First-principles data

Compound & Symmetry & Case & Functional & Remark & Result \\
\hline
tetragonal Ta2Si & #140 & - & RPBE on rescaled r2SCAN geometries & not checked against measurements & area-normalised bulk conductance in the ballistic limit ([001] direction, 300 K) 0.497 ×10¹⁵ S/m² \\
cubic Ni & #225 & - & GGA-PBEsol & not checked against measurements & area-normalised bulk conductance in the ballistic limit ([10-1] direction, 300 K) 1.90 ×10¹⁵ S/m² \\
TaSi2 & P6222 & - & PBEsol + non-self-consistent spin-orbit coupling on rescaled r2SCAN geometries & not checked against measurements & area-normalised bulk conductance in the ballistic limit ([0001] direction, 300 K) 0.337 ×10¹⁵ S/m² \\
tetragonal Al3Hf & #139 & Al3Ti-type structure & PBEsol on rescaled r2SCAN geometries & not checked against measurements & area-normalised bulk conductance in the ballistic limit ([1-10] direction, 300 K) 0.462 ×10¹⁵ S/m² \\
cubic TaN & #225 & - & r²SCAN & not checked against measurements & area-normalised bulk conductance in the ballistic limit ([10-1] direction, 300 K) 1.65 ×10¹⁵ S/m² \\
cubic OsSi & #221 & - & r²SCAN & not checked against measurements & area-normalised bulk conductance in the ballistic limit ([1-10] direction, 300 K) 0.457 ×10¹⁵ S/m² \\
hexagonal Al3Ir & #194 & - & PBEsol on rescaled r2SCAN geometries & not checked against measurements & area-normalised bulk conductance in the ballistic limit ([11-20] direction, 300 K) 0.268 ×10¹⁵ S/m² \\
trigonal Pt2Al3 & #164 & - & RPBE on rescaled r2SCAN geometries & not checked against measurements & area-normalised bulk conductance in the ballistic limit ([01-1-1] direction, 300 K) 0.434 ×10¹⁵ S/m² \\